First-principles data

transition-state theory on r2SCAN+rVV10 run on amorphous HfO2 surface with an OH density of 6.7 nm⁻², reaction O-H* + Hf(NMe2)4 → O-Hf(NMe2)3* + HNMe2 (Hf(NMe2)4 = tetrakis(dimethylamido)hafnium) at a full inhibitor layer of dichlorodimethylsilane (bound by SiMe2Cl2 + H* → SiC2H6Cl* + HCl; 3.3 per nm²), at a gas pressure of 10 Pa, in a 1.19 nm² simulation cell (remark: not checked against measurements; one patch of a glass that a learned potential made; with estimated vibrations) finished: log₁₀ of the Arrhenius prefactor for the surface reaction starting from the adsorbed state, in s⁻¹, at 250 °C = 9.9, log10 of the surface reaction rate constant relative to the adsorbed state, k in s⁻¹, T = 250 °C = -14.4